With r²SCAN, we obtain for an O atom (bonded to 3 Ga; 3.06 Å from the defect) at an O vacancy (charge +2; the missing O was bonded to 3 Ga; nearest metals Ga at 1.9 Å, Ga at 2.0 Å, Ga at 2.1 Å, Ga at 2.7 Å and Ga at 2.9 Å) in amorphous Ga$_{2}$O$_{3}$ (remark: not checked against measurements; a learned potential made the glass; without the cell's charged background, about 0.2 eV higher per unit of positive charge; with the core hole its sign may differ) an O 1s XPS binding energy shift (initial-state approximation) referenced to the mean of all O sites in the defect-free film of -0.36 eV and an initial-state oxygen 1s core-electron binding energy minus that of the same atom without the defect of -0.41 eV.
With r²SCAN+rVV10, we obtain for a surface Al atom (bonded to 3 N, and to F of the adsorbate; 2.0 Å below the adsorbate-free surface's top heavy atom) beside reacted F2 (split into HF (with H from the slab, with no bond to the surface) and F (on Al)) on AlN(0001), with NH2 on three in four of the top Al atoms and NH3 on the rest (coverage 1.00 per nm²) (remark: the slab has an unscreened polarization field; other products may be lower) a d$_{min}$(Al–N) of 1.87 Å, a maximum Al–N bond length of 1.88 Å and a d(Al–F_ads) of 1.73 Å.
With r²SCAN+rVV10, we obtain for the reaction O-H* + Sn(NMe2)4 → O-Sn(NMe2)3* + HNMe2 (first ligand exchange) on hydroxylated bixbyite In2O3(111), with 3.4 bridging OH per nm² (1.78 nm² cell) a Bader atomic charge Q(O) of the reacting atom in the transition-state structure of -1.26 e, a Bader atomic charge Q(H) of the reacting atom in the transition-state structure of 0.55 e, a Bader atomic charge Q(Sn) of the reacting atom in the transition-state structure of 2.21 e and a Bader atomic charge Q(N) of the reacting atom in the transition-state structure of -1.20 e.
With PBEsol on HSE06 geometries, we obtain for the complex formed by a substitutional Al impurity at the Si site and a substitutional F impurity at the O site in alpha-quartz silicon dioxide (+1 charge state, S = 1/2, symmetry close to C1) (remark: HSE06, which gave the structure, may spread the hole too far) a spin population summed over all Al atoms of -0.01 electrons, a spin population summed over all F atoms of 0.00 electrons, a spin population summed over all O atoms of 1.02 electrons and a spin population summed over all Si atoms of -0.01 electrons.